Simulation summary

alpha-Al2O3, Zr–Ga complex (Zr_Al–Ga_Al), charge 0, spin 1/2, about C1 symmetry, nucleus: Al with 6 O at 1.82 to 1.98 Å, 3.64 Å from the atom with the most spin / r²SCAN on HSE06 geometries (remark: this charge is never the stable one) / aluminum-27 nuclear quadrupole coupling eQV_zz/h -3.19 MHz / N↑ − N↓ in the atom's Voronoi cell 0.004 electrons
wurtzite AlN, C–Be complex (C_N–Be_Al), charge -1, spin 1/2, about C3v symmetry, nucleus: Al with 4 N at 1.88 to 1.90 Å, 4.32 Å from the atom with the most spin, mean of 6 alike / DD-PBE0 on HSE06 geometries / aluminum-27 nuclear quadrupole coupling eQV_zz/h 2.18 MHz / N↑ − N↓ in the atom's Voronoi cell 0.002 electrons